First-principles data

compound	symmetry	system	theory	remark	result
InGa3N3Sb	#25	+1.6% [100] uniaxial strain	MACE-MPA-0 (machine-learned potential)	-	energy relative to the unstrained cell 1.502 meV/atom; uniaxial stress, positive in tension 1.844 GPa
ScCu3In2O6	#12	+1.5% [010] uniaxial strain	PBEsol	-	energy relative to the unstrained cell 1.259 meV/atom; uniaxial stress, positive in tension 2.104 GPa
BaSrTi2O6	#38	+3% (001) biaxial strain, out-of-plane dimension fixed	PET-OMAD-S+D3(BJ) (machine-learned potential)	-	energy relative to the unstrained cell 25.19 meV/atom; mean in-plane stress, positive in tension 10.36 GPa
In2Ga3AlAs6	#1	-2.4% equibiaxial strain in (001)	PET-OMAD-S (machine-learned potential)	-	energy relative to the unstrained cell 12.46 meV/atom; mean in-plane stress, positive in tension -3.518 GPa
RuNiGe2	P21	+1.5% biaxial strain in the (010) plane	r²SCAN	doubtful: it includes the strain energy of another functional's geometry	energy relative to the unstrained cell 10.27 meV/atom
Ag2HgI4	I-4	+2.4% biaxial strain in the (001) plane	PBE	-	energy relative to the unstrained cell 2.082 meV/atom; mean in-plane stress, positive in tension 0.323 GPa
WS2	-	sheet, +0.5% biaxial strain in its plane	MACE-MPA-0 (machine-learned potential)	-	energy relative to the unstrained cell 0.759 meV/atom; mean in-plane stress, positive in tension 0.821 N/m
Ta2WCN2	#38	+1.5% [010] uniaxial strain	PET-OMAD-S (machine-learned potential)	-	energy relative to the unstrained cell 3.396 meV/atom; uniaxial stress, positive in tension 6.311 GPa
Sn2GeSiO8	#65	-2% [010] uniaxial strain	rigid-ion Morse (force field)	-	energy relative to the unstrained cell 6.486 meV/atom; uniaxial stress, positive in tension -10.36 GPa
InGaPAs	#115	+1.5% (001) biaxial strain, out-of-plane dimension fixed	PBEsol	-	energy relative to the unstrained cell 4.696 meV/atom; mean in-plane stress, positive in tension 2.115 GPa
CoAl	R-3m	-1% biaxial strain in the (0001) plane	MACE-MPA-0 (machine-learned potential)	-	energy relative to the unstrained cell 2.372 meV/atom; mean in-plane stress, positive in tension -3.215 GPa
Co2PtNiSi4	#6	-1% equibiaxial strain in (010)	GFN1-xTB (tight binding)	doubtful: it relaxed to a cell whose proportions differ from the given one's by over 8%	energy relative to the unstrained cell 1.615 meV/atom; mean in-plane stress, positive in tension -1.629 GPa
A15 Mo3Ga	-	-1.5% [001] uniaxial strain	PET-OMat-S (machine-learned potential)	-	energy relative to the unstrained cell 3.977 meV/atom; uniaxial stress, positive in tension -5.671 GPa
MgZnSiO4	Imma	+1.6% biaxial strain in the (001) plane, other dimensions held	MACE-MPA-0 (machine-learned potential)	-	energy relative to the unstrained cell 5.242 meV/atom; mean in-plane stress, positive in tension 4.973 GPa
Mo6Co7	#166	+1.6% (0001) biaxial strain, out-of-plane dimension fixed	SevenNet-l3i5 (machine-learned potential)	-	energy relative to the unstrained cell 12.27 meV/atom; mean in-plane stress, positive in tension 9.354 GPa
TiCrO4	Pmn21	+0.75% shear strain between [010] and [001]	MACE-MPA-0 (machine-learned potential)	-	energy relative to the unstrained cell 0.114 meV/atom; shear stress 0.433 GPa